{"formula": "TiTe5", "sg": "Cmcm, #63", "xc": "rev-vdW-DF2", "formation energy per atom [eV/atom]": -0.35}
{"formula": "Fe6GeSi", "sg": "P4/mmm", "xc": "r²SCAN", "formation energy per atom [eV/atom]": -0.11}
{"formula": "KCuHfS3", "sg": "Cmcm, #63", "xc": "r²SCAN", "formation energy per atom [eV/atom]": -1.48}
{"formula": "ZnSb2", "sg": "P4_32_12, #96", "xc": "HSE", "formation energy per atom [eV/atom]": -0.11}